Calculated properties

At the DD-PBE0 on HSE06 geometries level, Al-site Ca (CaAl) in wurtzite AlN [P63mc, No. 186] (charge +1, spin 1, about Cs symmetry, nucleus: Al with 4 N at 1.86 to 1.91 Å, 1.91 Å from the atom with the most spin, mean of 2 alike) shows a ²⁷Al CQ of 6.58 MHz and a Voronoi spin population of the atom of -0.004 electrons.
At the HSE06 ΔSCF on r²SCAN+rVV10 geometries level, an F atom (bonded to C) of intact adsorbed CF2 on hydroxylated monoclinic HfO2(-111), with 2.3 terminal OH and 2.3 bridging OH per nm² (coverage 0.76 per nm²) (remark: its lab check passed, but had no case like this; at best metastable, as a reacted form is lower; a bond of the surface opens) shows a binding energy Eb of the fluorine 1s level with respect to the vacuum level of the surface without adsorbates (calibrated to one measured line) of 691.23 eV.
At the HSE06 on r²SCAN+rVV10 geometries level, the non-polar Pbcn phase of HfO2 with 6.25% of the cations replaced by Y and 1.56% of the O sites vacant for charge compensation (clamped to the polar phase's (001) plane at -3% biaxial strain, in its own lowest orientation, one quasi-random Hf30Y2O63 cell) (remark: not checked against measurements) shows a computed E_gap (counting any defect levels) of 4.9 eV.
According to rev-vdW-DF2, subsurface interstitial O under the Ru/Si-terminated CsCl-type RuSi(110) surface (the most weakly bound atom of an adsorbed layer of 9.6 O atoms/nm² (7 per cell), with the others left on the surface, most stable site 2.15 to 4.3 Å deep) (remark: the layer reconstructs the surface, and other reconstructions may be lower; a whole plane shifted sideways, so it may depend on the slab's size) has a maximum host displacement Δr_max due to all O atoms in the cell of 1.29 Å and a host deformation energy E_def (per cell, all O atoms combined) of 5.59 eV.
At the optB88-vdW on rev-vdW-DF2 geometries level, an ordered monolayer of the thiol C6H6S (R-SH → RS* + ½ H2, R = phenyl) on bare θ-TaN(0001), ending in Ta (remark: not checked against measurements; the uncoated surface has a lower, rebuilt form; a small difference, which magnifies errors; at one density or more, a ring has leant over, and binds through its carbons) shows a grafting energy per additional molecule between grafting densities of 3.36 and 3.84 nm⁻² (negative = favourable) of -2.5 eV and a grafting energy per additional molecule between grafting densities of 3.84 and 4.48 nm⁻² (negative = favourable) of -0.5 eV.
At the transition-state theory on RPBE with r²SCAN+rVV10's prefactor level, a single Pt adatom at a close-packed step on vicinal Ag(100) (remark: the same calculation in r2SCAN+rVV10 missed its lab check on barriers; the adatom is metastable, as it's lower once it enters or rearranges the surface) shows a hopping rate per path for step descent at 25 °C of 1.3e-08 s⁻¹, a hopping rate per path for step descent at 100 °C of 0.00015 s⁻¹, a hopping rate per path for step descent at 250 °C of 6.6 s⁻¹ and a hopping rate per path for step descent at 400 °C of 2500 s⁻¹.
At the HSE06 (partly with r²SCAN force constants) + T-matrix and Boltzmann transport level, Na on Ge's site in diamond-cubic Ge [Fd-3m] (charge -3, Na relaxed off the site, like an interstitial beside a vacancy, no free-carrier scattering, 1e20 defects/cm³, 300 K, relaxation-time approximation) (remark: the same calculation in r2SCAN missed its lab check on dopants that give free carriers; from a small supercell, whose images affect the defect strongly; rough, as an atom is too loosely held to be harmonic) shows a 50% accumulation frequency of the lattice thermal conductivity of 0.85 THz and a MFP below which phonons contribute 50% of the lattice thermal conductivity of 1100 nm.
According to DFT-r2SCAN, an O atom (bonded to 2 Ga and 2 Zn; to 2 Ga and 1 Zn without the defect; 2.58 Å from the defect) at interstitial H (charge -1; as H on metal; nearest metals Zn at 1.6 Å, Zn at 2.2 Å, Zn at 2.4 Å, Zn at 2.8 Å and Ga at 2.8 Å) in amorphous Ga-Zn oxide (Ga:Zn = 1:1) (remark: not checked against measurements; a learned potential made the glass; usually not the lowest form at this charge; includes a lasting rearrangement of the glass; without the cell's charged background, about 0.2 eV higher per unit of positive charge; with the core hole its sign may differ) has a ΔEB(O 1s, initial state) with respect to the pristine-film O average of -0.19 eV and an initial-state chemical shift of the O 1s XPS binding energy from the same atom's defect-free value of -0.28 eV.
According to ωB97M-V/SMD//B3LYP-D4, the first transition state in the aqueous cleavage of the Ga-O bond of Ga(OH)2(H2O)-OSn(OH)3 (a cluster model of an oxide of In, Ga, Zn or Sn, such as IGZO or ITO) by oxalic acid (3 further explicit waters, etchant at 1 mol/L, a path on which the metal first binds the new group; at this point: Ga-O forms) has a Ga-O Wiberg bond order (forming bond) of 0.15.
According to PBEsol (partly with r²SCAN force constants) + T-matrix, an interstitial Fe atom (Fe_i) in wurtzite GaN (charge +1, 3 unpaired electrons) (remark: not checked against measurements; the defect's scattering is probably a little low; a charged defect's resonance can depend on the cell's size; leaves out scattering by the defect's spin or reorientation) has a first (lowest) phonon-scattering resonance frequency, from phase shifts, whether sharp or broad of 2.9 THz.
At the RPBE//rev-vdW-DF2 level, atomic H adsorbed on Co/Si-terminated CoSi(100) precovered with 2.6 acac per nm² (1.56 nm² cell, acac: acetylacetonate) (remark: the same calculation in rev-vdW-DF2 missed its lab check on clean surfaces) shows a formation energy with H2(g) as the reference state of 0.02 eV.
At the DD-r²SCAN level, Pt on Al's site in alpha-Al2O3 [R-3c] (net spin 2 μB at charge -1 and 1 μB at charge -2) (remark: one charge is never the lowest (negative U); such values missed their lab check) shows an emission linewidth at 0 K for electron capture by the -1 charge state of 0.58 eV and a free-to-bound emission linewidth at 0 K (hole capture in charge state -2) of 0.61 eV.
According to DFT-PBEsol, the band of the twist of CH2 bonded to C and O (the higher in wavenumber of 2 such; one mode per cell) at the reacting site after the step O-HfCl3* + glycol → O-HfCl2(OCH2CH2OH)* + HCl (earlier: HfCl4 binds at O-H and loses Cl as HCl) on SiO2(101) (α-cristobalite, 4.9 single silanols/nm²) (1.6 nm² cell) (remark: such values missed their lab check in r2SCAN+rVV10; another conformer than in r2SCAN+rVV10; the product may have lower forms) has a harmonic frequency of 1247 1/cm.
According to harmonic transition-state theory on optB88-vdW//rev-vdW-DF2, the reaction AlH3(N(CH3)3)* → AlH2(N(CH3)3)* + H* on Al-terminated Al3Ta(110) precovered with 17.9 Ta per nm² (1.4 nm² cell) (remark: the same calculation in rev-vdW-DF2 missed its lab check on clean surfaces' barriers; a bond is so stretched that an adsorbate may be little more than its pieces; an adsorbed state may be short-lived; it may split as it lands; no saddle, as the path falls straight to the products; may be too fast, as any rise to the separated fragments isn't counted) has a log₁₀ of the forward rate constant kf (s⁻¹) at 200 °C of 11.7, a log₁₀ of the forward rate constant kf (s⁻¹) at 300 °C of 11.9 and a log₁₀ of the forward rate constant kf (s⁻¹) at 400 °C of 12.1.
At the optB88-vdW//rev-vdW-DF2 level, the reaction Ru(Me-amd)2(CO)2* → Ru(CH3NC(CH3)NCH2)(Me-amd)(CO)2* + H* on Ru(10-15) precovered with 10.6 B per nm² (1.69 nm² cell, Me-amd: N,N'-dimethylacetamidinate) (remark: the same calculation in rev-vdW-DF2 missed its lab check on clean surfaces' barriers; the surface itself rearranges; a bond is so stretched that an adsorbate may be little more than its pieces; the barrier may be far too high, as the path may not begin at the reactant's lowest pose; the search may have missed a lower arrangement of the layer) shows an activation energy from the adsorbed reactant of 0.81 eV.
At the rev-vdW-DF2 level, surface-bound CHCHCHCHCH on aluminum-terminated Ni2Al3(10-11) shows a Bader charge on the adsorbate (net) of -3.53 e, a change in work function due to adsorption of one adsorbate per 1.21 nm² of 0.03 eV and a largest harmonic frequency of the adsorbed species of 2974 1/cm.
At the B3LYP-D4/C-PCM level, the second intermediate in the aqueous cleavage of the Si-Si bond of Si(OH)3-Si(SiH3)2GeH3 (a cluster model of SiGe) by HF2⁻ (3 further explicit waters, etchant at 1 mol/L, associative path; at this point: with the bond broken and a new group on the center) shows a length of the Si–Si bond to the leaving group of 4.169 Å, a new-bond length d(Si–F) of 1.608 Å and an angle subtended at the central atom by the added group and the leaving group of 103 °.
According to r²SCAN (VASP), Te_C at the (111) intrinsic stacking fault in cubic C [Fd-3m, No. 227] (charge 0, relative to its site in the bulk) (remark: not checked against measurements; a lower structure may be missing) has a relative energy of the site with local hexagonal stacking at a distance of 0.3 Å from the middle of the fault of -1.119 eV, a relative energy of the site with local hexagonal stacking at a distance of 1.8 Å from the middle of the fault of -0.373 eV, a segregation energy in a cubic-stacked layer 2.3 Å from the fault centre of -0.774 eV, a segregation energy in a cubic-stacked layer 3.9 Å from the fault centre of 0.321 eV and a segregation energy in a cubic-stacked layer 10.1 Å from the fault centre of 0.003 eV.
According to ωB97M-V/SMD//B3LYP-D4, hydrolytic cleavage of the germanium–oxygen bond of the GeO2 model compound Ge(OGeH3)(OH)2-OGeH3 by H3O⁺ in aqueous acid (3 further explicit waters, etchant at 1 mol/L, associative path) (remark: this method missed its lab check; probably too high, as the hydronium must stay beside the bond) has an effective activation Gibbs energy at 25 °C (maximum rise above the lowest preceding minimum, reactants included) of 47.3 kJ mol⁻¹, a lg(k/s⁻¹) per bond from Eyring theory at 25 °C and c(etchant) = 1 mol/L of 4.5 and a log10 of the bimolecular Eyring rate constant per bond (L mol⁻¹ s⁻¹, 25 °C, dilute limit) of 4.5.
According to ωB97M-V/SMD//B3LYP-D4, the oxidation of the Si–Si bond in the silicon cluster model Si(SiH3)F2-SiH3 by HO2⁻ in aqueous solution (2 further explicit waters, etchant at 1 mol/L, multistep oxidation) (remark: this method missed its lab check) has an effective activation Gibbs energy at 25 °C (maximum rise above the lowest preceding minimum, reactants included) of 27.7 kJ mol⁻¹ and a lg(k/s⁻¹) per bond from Eyring theory at 25 °C and c(etchant) = 1 mol/L of 7.9.
At the LAK on r²SCAN geometries level, a Zn atom (bonded to 4 O; 2.52 Å from the defect) at an O vacancy holding one H (charge +1; as H on metal; the missing O was bonded to 1 Ga and 3 Zn; nearest metals Ga at 1.8 Å, Zn at 2.0 Å, Zn at 2.5 Å, Zn at 2.7 Å and Ga at 3.2 Å) in amorphous Ga-Zn oxide (Ga:Zn = 1:5) (remark: such values missed their lab check; a learned potential made the glass) shows a nuclear quadrupole coupling constant C_Q of ⁶⁷Zn of 29.5 MHz.
According to BEEF-vdW on rescaled rev-vdW-DF2 geometries, I substituting for one Ni atom in the outermost layer of the ferromagnetic Ni(100) surface (I relaxes off the site) (remark: the same calculation in rev-vdW-DF2 missed its lab check on pure metals; metastable, as the impurity lies lower away from the site) has a ΔE_sub for μ(I) = E(HI gas) − ½ E(H2 gas) and μ(Ni) = E(FM solid Ni) of -1.51 eV and a segregation energy ΔE_seg referenced to a like site 5.2 Å beneath the surface (negative values favour this site) of -3.74 eV.
According to PBE0-D3(BJ)//ωB97X-D3(BJ), the pre-reaction complex of the gas-phase protolysis BBr(OH)2 + H2O → B(OH)3 + HBr (singlet) (remark: not checked against measurements) has an enthalpy relative to the separated reactants at 298 K of -31.6 kJ mol⁻¹.
According to G0W0@ωB97X-D3(BJ)//ωB97X-D3(BJ), gaseous Co(SiCl3)(CO)3 (name: tricarbonyl(trichlorosilyl)cobalt) (remark: not checked against measurements) has a binding energy of occupied level 13, counted from the highest, with levels of like energy grouped of 15.3 eV, a binding energy of occupied level 14, counted from the highest, with levels of like energy grouped of 16.1 eV, a binding energy of occupied level 15, counted from the highest, with levels of like energy grouped of 16.2 eV, a binding energy of occupied level 16, counted from the highest, with levels of like energy grouped of 16.8 eV, a binding energy of occupied level 17, counted from the highest, with levels of like energy grouped of 17.8 eV and a binding energy of occupied level 18, counted from the highest, with levels of like energy grouped of 19.2 eV.
According to rev-vdW-DF2 with spin-orbit coupling, a parallel bilayer of H-WTe2 on PtS2 in AbC AbA stacking (sites lettered from the bottom, anions in capitals, strained to a common lattice) (remark: not checked against measurements) has a K-point valence band edge referenced to the upper vacuum level of -4.656 eV, a contribution of layer 1 from the bottom to the valence band maximum of 7 %, a contribution of layer 2 from the bottom to the valence band maximum of 93 %, an EC − E_vac (vacuum above, CBM at k = Γ + 0.50(M − Γ)) of -4.324 eV, a contribution of layer 1 from the bottom to the conduction band minimum of 87 % and a contribution of layer 2 from the bottom to the conduction band minimum of 13 %.
According to r²SCAN+rVV10, ruthenocene on a clean tungsten (110) surface (coverage 0.88 per nm², intact) (remark: this method missed its lab check; partly dissociated, with a bond stretched by over 18%) has an E_slab+ads − E_slab − E_ads,free of -4.14 eV.
According to r²SCAN on r²SCAN+rVV10 geometries, a vacuum-separated ZrO2 (111) slab containing 6 cation layers and constructed from the monoclinic structure (space group P21/c) (bare, doped with 2 Gd for Zr and 1 O vacancy per 49 Å² cell, dopants in the second cation layer) (remark: not checked against measurements) has a solution energy with chemical potentials set by bixbyite-type Gd2O3 and m-ZrO2 of 0.053 eV per Gd and a change in vacuum-level offset upon doping (face nearer the dopants minus far face) of -0.73 eV.
At the TASK on r²SCAN geometries level, N-doped ZnTe (F-43m, 2.8×10²⁰ cm⁻³, 1.56% of Te sites substituted) (periodic array of neutral dopants, at the undoped r2SCAN+rVV10 lattice, no spin-orbit coupling) (remark: not checked against measurements) shows a dopant scattering strength for holes 0.14 eV from the band edge at scattering vector 0.45 Å⁻¹, as rms matrix element times cell volume of 5 eV Å³.
At the transition-state theory with Eckart tunneling on r²SCAN-D4//ωB97X-D3(BJ) level, the gas-phase reaction MoH2Cp2 + SiF(OSiH3)3 → MoH2CpF + Si(OSiH3)3(cyclo[CHCHCHCHCH]) (second reactant: a molecular model of a fluoride; surface modeled: silica) (remark: not checked against measurements) shows a log₁₀ of the rate coefficient in cm³ molecule⁻¹ s⁻¹ at 100 °C in the high-pressure limit of -43.6, a log₁₀ of the rate coefficient in cm³ molecule⁻¹ s⁻¹ at 200 °C in the high-pressure limit of -38.0, a log₁₀ of the rate coefficient in cm³ molecule⁻¹ s⁻¹ at 300 °C in the high-pressure limit of -34.3 and a log₁₀ of the rate coefficient in cm³ molecule⁻¹ s⁻¹ at 400 °C in the high-pressure limit of -31.7.
At the HSE06 ΔSCF on r²SCAN geometries level, Si on Hf's site next to interstitial H in HfSiO4 [I41/amd] (charge +1, atom: O with 2 Si at 1.67 to 1.69 Å and 1 Hf at 2.19 Å, 1.7 Å from the defect) (remark: such values missed their lab check) shows an EB(O 1s) − EB(O 1s, perfect crystal) of 1.83 eV.
According to harmonic transition-state theory on RPBE//rev-vdW-DF2, the reaction TiCpCl3* → Ti(cyclo[CCHCHCHCH])Cl3* + H* on Al-terminated γ-TiAl(110) precovered with 3.7 CH3CH(CH2)CH3 per nm² (1.37 nm² cell) (remark: the surface itself rearranges; may include the slab's own magnetism; the layer rearranges into a higher form than its reference, and a lower one may exist; may include a further rebuilding of the surface; may be too fast, as any rise to the separated fragments isn't counted; the reactant is unbound in this method, so this means little) has a log₁₀ of the forward rate constant kf (s⁻¹) at 200 °C of -26.5, a log₁₀ of the forward rate constant kf (s⁻¹) at 300 °C of -19.8 and a log₁₀ of the forward rate constant kf (s⁻¹) at 400 °C of -15.1.
According to r²SCAN on HSE06 geometries, Si-site Ta (TaSi) in 4H-SiC (4H polytype, charge -1, spin 1, on the quasi-cubic site of Si, about C3v symmetry, nucleus: C with 3 Si at 1.83 to 1.84 Å and 1 Ta at 2.07 Å, 2.07 Å from the atom with the most spin, mean of 3 alike) has a Voronoi spin population of the atom of 0.063 electrons.